## aqueous [Ni(HO2)2(H2O)4], octahedral, triplet, ligand bound by 2 O, protonated at O ×2; ligand, in any protonation state: peroxide
ωB97M-V/SMD//B3LYP-D4 with no outer waters results
Ni partial atomic charge (IAO): 1.36 e
mean intrinsic atomic orbital (IAO) charge per HO₂ ligand: -0.78 e
mean IAO charge of the aqua ligands: 0.05 e
most positive IAO partial charge among the hydrogen atoms: 0.428 e
electron spin population at the nickel centre: 1.75

## Cu₂Al₃ (space group P3̄m1, No. 164), native aluminum interstitial
r2SCAN + transition-state theory with r2SCAN vibrations results
remark: this method missed its lab check on diffusion in compounds
log10(D_defect,c / cm² s⁻¹) at 300 °C: -8.0

## 4-layer WS₂ slab with the stacking sequence AbA CaC BcB CbC, atomic planes listed from the bottom, A/B/C for anions and a/b/c for cations
optB86b-vdW results
remark: not checked against measurements
change in average atomic-site electrostatic potential from layer 1 to layer 2 (numbered from the bottom up): 64.5 mV
change in average atomic-site electrostatic potential from layer 2 to layer 3 (numbered from the bottom up): 57.3 mV
change in average atomic-site electrostatic potential from layer 3 to layer 4 (numbered from the bottom up): -7.4 mV

## germanium (space group Fd3̄m, No. 227), sheared along [001] on (110), cell otherwise free to relax
r2SCAN results
length of the most stretched Ge–Ge bond at 0% shear strain: 2.460 Å
length of the most stretched Ge–Ge bond at 1.4% shear strain: 2.468 Å
length of the most stretched Ge–Ge bond at 3.5% shear strain: 2.482 Å
length of the most stretched Ge–Ge bond at 7% shear strain: 2.507 Å
length of the most stretched Ge–Ge bond at 10.5% shear strain: 2.534 Å
length of the most stretched Ge–Ge bond at 14% shear strain: 2.563 Å

## an extra Cu atom in amorphous TiSi2O6, charge +1, Fermi level at mid-gap, mean over cells' lowest sites
HSE06 on r2SCAN geometries results
remark: not checked against measurements; a learned potential made the glass
E_sol vs. isolated Cu atom: -3.19 eV

## amorphous HfO₂ with 6.7 OH per 100 Å² of surface, (cyclopentadienyl)tris(dimethylamido)hafnium adsorbed on a full inhibitor layer of bis(dimethylamino)dimethylsilane (bound by SiMe2(NMe2)2 + H* → SiC4H12N* + C2H7N; 1.7 per nm²), in-plane cell area 1.19 nm²
ωB97M-V//r2SCAN+rVV10 results
remark: not checked against measurements; one patch of a glass that a learned potential made
energy of molecular adsorption, with negative values meaning bound: -0.93 eV

## thermal ALD, film: MoSi₂, starting surface: tetragonal MoSi₂(112), Si-terminated, pulse sequence: MoF₆, SiH₃N(CH₃)₂, doses: 10 Pa for 2 s then 100 Pa for 10 s, with 5 s purges
a mean-field microkinetic model on r2SCAN+rVV10//rev-vdW-DF2 (worse than guessing on published processes) results
remark: this model missed its lab check; some by-products' volatility is assumed; saturation is unsure, as dense layers rebuild the surface; no growth of MoSi2, with solid MoF3 favoured; that may be false, as this functional puts deposition too far uphill
net growth per cycle (GPC) of Mo at 100 °C: 0.00 atoms/nm²
net growth per cycle (GPC) of Si at 100 °C: 0.00 atoms/nm²

## clean a-Al₂O₃ slab, C atom (in C2H6Al; bonded to 3 H and Al, and to Al of the surface) of reacted AlMe2Cl (split into C2H6Al (on Al and O) and Cl (on Al)), θ = 0.90 nm⁻²
r2SCAN+rVV10 results
remark: one small patch, and a learned potential made the glass; other products may be lower
length of the shortest carbon–hydrogen bond: 1.09 Å
length of the longest carbon–hydrogen bond: 1.10 Å
interatomic distance between bonded C and Al atoms: 2.07 Å
C–Al bond length to the surface: 2.18 Å
height above the topmost non-hydrogen atom of the adsorbate-free surface: 1.5 Å

## YIrSi (space group Pnma, No. 62), r²SCAN geometry, b < a < c setting
r2SCAN + Boltzmann transport with a constant mean free path results
remark: not checked against measurements
[ρ(B) − ρ(0)]/ρ(0) (orbital, B ⊥ J, mean of three axes, Bλ = 100 T nm): 0.44 %
[ρ(B) − ρ(0)]/ρ(0) (orbital, B ⊥ J, mean of three axes, Bλ = 1000 T nm): 24 %
longitudinal Lorentz-force magnetoresistance Δρ/ρ0 (three-axis mean, B × mean free path = 100 T nm): 0.22 %
longitudinal Lorentz-force magnetoresistance Δρ/ρ0 (three-axis mean, B × mean free path = 1000 T nm): 10 %

## amorphous In-Zn-O with In:Zn = 1:2, O atom (bonded to 1 In and 3 Zn; 1.85 Å from the defect) at interstitial H (charge -1; as a hydroxyl; nearest metals Zn at 2.3 Å, Zn at 2.6 Å, Zn at 2.6 Å, Zn at 2.6 Å and Zn at 2.7 Å)
LAK on r2SCAN geometries results
remark: such values missed their lab check; a learned potential made the glass; it may ionize in a larger cell; metals trap two of the electrons, and in HSE06 such forms are almost never as stable as charge +1
¹⁷O quadrupole coupling constant (C_Q): -1.34 MHz

## Ru(dmbd)(CO)3 adsorbed on Ru(0001) precovered with 3.8 NH per nm², 1.59 nm² cell, dmbd: 2,3-dimethylbutadiene
rev-vdW-DF2 results
shortest bond between an Ru atom of the adsorbate and an Ru atom of the surface: 2.62 Å
closest C(ads)–Ru(surf) contact: 2.00 Å
closest O(ads)–Ru(surf) contact: 2.32 Å
longest Ru–C bond in the adsorbed species: 2.37 Å
longest C-C bond length in the adsorbate: 1.51 Å
internal Ru-O bond length of the adsorbate: 2.29 Å

## Si segregant at the coincidence interface between Rh(111) and β-Si₃N₄(0001), preferred site, area per solute 1.56 nm², surface cell ratio 25:3, relative rotation 30°, residual Si₃N₄ strain 2% / 2%
r2SCAN results
remark: an idealized interface, with no sites tried inside the Si3N4
shortest Si-Rh distance from the solute: 2.40 Å
Si solute charge from Bader analysis: 1.02 e
V_Vor(Si solute): 14.0 Å3

## Ir(111), with a quarter layer of O in fcc hollows (2×2), C atom (bonded to 3 H and C; one of 3 alike) of intact adsorbed GaEt3, coverage 0.98 per nm²
RPBE ΔSCF on r2SCAN+rVV10 geometries results
remark: its lab check passed, but had no case like this; at best metastable, as a reacted form is lower
binding energy Eb of the carbon 1s level with respect to the Fermi energy after calibration to one experimental line: 283.41 eV

## bare Mo(110), reaction GaMe3 → C3H8Ga* + H* (by C-H scission; GaMe3 = trimethylgallium) at a full inhibitor layer of aniline (bound by aniline → C6H6N* + ½ H2; 2.6 per nm²), 1.54 nm² cell
r2SCAN+rVV10 results
remark: the inhibitors move aside, over an unknown barrier
length of the reacting C–H bond in the transition-state structure: 1.29 Å
length of the reacting H–Mo bond in the transition-state structure: 2.76 Å
length of the reacting C–Mo bond in the transition-state structure: 2.50 Å

## loss of one H atom from adsorbed CH₃CH(CH₃)O to the surface, forming CH₃C(CH₃)O* and H*, on Al-terminated Al₃Ti(110)
harmonic transition-state theory on optB88-vdW//rev-vdW-DF2 results
remark: the same calculation in rev-vdW-DF2 missed its lab check on barriers
log10 of the rate constant of the forward reaction in s⁻¹ at 200 °C: -2.3
log10 of the rate constant of the forward reaction in s⁻¹ at 300 °C: 0.4
log10 of the rate constant of the forward reaction in s⁻¹ at 400 °C: 2.4
log10 kb (s⁻¹ per site, unit coverages) at 300 °C: 7.8

## gaseous Re(OH)4, name: tetrahydroxorhenium
ωB97M-V//ωB97X-D3(BJ) results
remark: not checked against measurements; spin-contaminated
IE_v: 8.65 eV

## IrF₃(ads) → IrF₂(ads) + F(ads) on Si-terminated IrSi(011) (axes b < a < c)
RPBE//rev-vdW-DF2 results
remark: this method puts whole depositions too far uphill
reaction energy for separately adsorbed reactants and products: -1.18 eV

## gas-phase negative ion formation via e⁻ + COBr → CBr + O⁻
B2GP-PLYP-D3(BJ)//ωB97X-D3(BJ) results
remark: not checked against measurements
thermochemical threshold at 0 K: 6.20 eV

## NbRh₃ (space group Pm3̄m, No. 221), r2SCAN-relaxed structure
PBEsol + Boltzmann transport with a constant mean free path results
remark: not checked against measurements
[ρ(B) − ρ(0)]/ρ(0) (orbital, B ⊥ J, mean of three axes, Bλ = 100 T nm): 0.33 %
[ρ(B) − ρ(0)]/ρ(0) (orbital, B ⊥ J, mean of three axes, Bλ = 1000 T nm): 21 %
longitudinal Lorentz-force magnetoresistance Δρ/ρ0 (three-axis mean, B × mean free path = 100 T nm): 0.068 %
longitudinal Lorentz-force magnetoresistance Δρ/ρ0 (three-axis mean, B × mean free path = 1000 T nm): 1.7 %

## polar orthorhombic (Pca21) HfO₂ with Y on 6.25% of the cation sites and compensating vacancies on 1.56% of the O sites, (111) growth plane, 0% biaxial strain, disorder represented by a single quasi-random Hf₃₀Y₂O₆₃ supercell
PBEsol results
remark: not checked against measurements
tr(ε^S)/3 (static, relative): 22.4
out-of-plane static dielectric constant at fixed strain: 22.1
orientationally averaged ε∞: 5.06
ε11^S (static, a = long axis): 19.8
constant-strain static dielectric constant, b-axis component: 24.2
low-frequency dielectric constant along [001], the polar axis, at constant strain: 23.1

## Pbcn TiO₂ (001) slab model (α-PbO₂ prototype, 5 cation layers, no substrate), hkl relative to a 4.5 Å × 5.5 Å × 4.9 Å cell, unpassivated
r2SCAN+rVV10 results
remark: not checked against measurements
ECoN in cation layer 1 from the surface (mean of both sides): 4.3
ECoN in cation layer 2 from the surface (mean of both sides): 5.7
ECoN in cation layer 3 from the surface (mean of both sides): 5.4

## the gas-phase ligand exchange BCl3 + Al(N(CH3)2)3 → BCl2N(CH3)2 + Al(N(CH3)2)2Cl
ωB97M-V//ωB97X-D3(BJ) results
remark: not checked against measurements
reaction enthalpy ΔHr (298 K): -148.7 kJ mol⁻¹
ΔG of reaction at 100 °C and 1 bar: -156.1 kJ mol⁻¹
ΔG of reaction at 200 °C and 1 bar: -158.1 kJ mol⁻¹
ΔG of reaction at 300 °C and 1 bar: -160.1 kJ mol⁻¹
ΔG of reaction at 400 °C and 1 bar: -162.0 kJ mol⁻¹

## bare Cu(111), ordered monolayer of the phosphonic acid C4H11O3P (R-PO(OH)2 → RPO3* + H2, R = butyl)
r2SCAN+rVV10 on rev-vdW-DF2 geometries results
remark: not checked against measurements; a small difference, which magnifies errors
energy change per molecule added on taking the packing density from 3.64 to 4.55 per nm² (negative if energy is released): -2.4 eV

## HfO₂:Er (6.25 cat%) in the monoclinic P21/c phase with compensating V_O on 1.56% of sites, relaxed lattice parameters and positions (zero stress), one Hf₃₀Er₂O₆₃ SQS, no configurational averaging
r2SCAN results
remark: not checked against measurements
orientationally averaged ε∞: 4.48

## zirconium nitride (space group Fm3̄m, No. 225), freestanding [111]-oriented nanowire, 0.44 nm in diameter,, 10 atoms/cell, cell formula Zr₅N₅
RPBE on rescaled r2SCAN geometries results
remark: not checked against measurements
formation energy per atom relative to the parent bulk crystal at 0 K: 1.574 eV/atom
effective surface energy γ_eff at 0 K (excess energy per nominal area): 2.27 J/m^2

## silicon (100)-(2×1) surface, dimer dangling bonds each saturated by one H, reaction Si-H* + Ir(acac)3 → Si-Ir(acac)2* + Hacac (ligand exchange on a hydrogen-ended surface), in-plane supercell area 1.18 nm²
r2SCAN+rVV10 results
d(Ir-Si) of the new bond, product: 2.32 Å

## Heusler Pd₂ScAl
RPBE + Boltzmann transport results
remark: the same calculation in r2SCAN missed its lab check; the phonons aren't converged; the lattice has imaginary phonons at 295 K in one or more functionals
phonon-limited electron mean free path at 295 K, calculated as ρλ divided by the phonon-limited resistivity: 4.57 nm
current-weighted electron mean free path at 295 K: 5.20 nm

## interstitial H in amorphous In-Ga-Zn oxide (In:Ga:Zn = 1:4:1), 174-atom sample no. 5
HSE06 (relaxed in HSE06) + transition-state theory with r2SCAN prefactors results
remark: a learned potential made the glass; the activation energy is too high, to judge by measurements
base-10 logarithm of the defect diffusivity in cm²/s at 300 °C, Fermi energy at the conduction band edge, with trapping at charge -1: -14.3

## a-InGaZnO (In:Ga:Zn = 2:1:1), O atom (bonded to 2 Ga and 2 Zn; 2.82 Å from the defect) at an O vacancy holding one H (charge -1; as H on metal; the missing O was bonded to 1 Ga and 2 Zn; nearest metals Zn at 1.6 Å, Ga at 1.6 Å, Zn at 2.2 Å, Zn at 2.6 Å and In at 3.3 Å)
r2SCAN results
remark: such values missed their lab check; a learned potential made the glass; the structure isn't a minimum in HSE06; it may ionize in a larger cell; metals trap two of the electrons, and in HSE06 such forms are almost never as stable as charge +1
¹⁷O quadrupole coupling constant (C_Q): 2.00 MHz
electric field gradient asymmetry parameter: 0.78

## RuH₂(PF₃)₄ adsorbed on the Al-terminated RuAl(100) surface
detailed balance with unit sticking on rev-vdW-DF2 results
remark: this method missed its lab check on binding energies; some starts fell apart, so it may be short-lived
log10 k_des(200 °C) in s⁻¹: 11.5
log10 k_des(300 °C) in s⁻¹: 12.5
log10 k_des(400 °C) in s⁻¹: 13.3

## LiAu₃Sn₄ (space group P6₃mc, No. 186), r2SCAN-relaxed structure
r2SCAN + Boltzmann transport with a constant relaxation time results
remark: this method missed its lab check on Hall coefficients for a constant mean free path; so anisotropic that a polycrystal's value can lie far from the mean
weak-field ordinary Hall coefficient at 295 K with the magnetic field along the a axis: 2.73 ×10⁻¹⁰ m³/C
ordinary part of the weak-field Hall coefficient at 295 K for H//c (RH < 0 if electron-like): 5.08 ×10⁻¹⁰ m³/C
ordinary Hall effect (OHE) coefficient averaged over orientations at 295 K (weak field, negative for electrons): 3.52 ×10⁻¹⁰ m³/C

## α-quartz silica, native oxygen interstitial, charge +1, spin 1/2, about C1 symmetry, nucleus: O with 2 Si at 1.58 to 1.64 Å, 3.59 Å from the atom with the most spin
HSE06 results
¹⁷O A_iso: -0.78 MHz
¹⁷O axial hyperfine parameter b with A∥ = a + 2b: -4.19 MHz
oxygen-17 quadrupole coupling constant (QCC): -5.28 MHz
asymmetry parameter η: 0.26
Voronoi spin population of the atom: 0.020 electrons
integrated p spin density inside the atomic PAW sphere: 0.018 electrons